HSE06 on r2SCAN geometries run on SiC [F4̄3m, cubic], interstitial C at the C core of the 90° Shockley partial, Burgers vector 1/6⟨112⟩, line along ⟨110⟩, glide plane (111), core structure: glide set, with the double-period reconstruction, one defect per 12.3 Å of line (remark: the same calculation in r2SCAN missed its lab check in Si) finished: binding energy to the dislocation (positive if they attract, Fermi level at mid-gap, charge 0 at the core and +1 in the bulk) = 5.05 eV, binding energy to the dislocation (positive if they attract, charge +1) = 4.77 eV, binding energy to the dislocation (positive if they attract, charge 0) = 5.67 eV
r²SCAN run on Si [Fd3̄m, cubic], calcium interstitial at the 90° Shockley partial, Burgers vector 1/6⟨112⟩, line along ⟨110⟩, glide plane (111), core structure: glide set, with the single-period reconstruction, one defect per 15.4 Å of line (remark: this method missed its lab check; the clean core has a lower form, which was corrected for) finished: binding energy to the dislocation (positive if they attract, Fermi level 0.08 eV above the valence band) = 2.10 eV, binding energy to the dislocation (positive if they attract, Fermi level 0.59 eV above the valence band) = 2.19 eV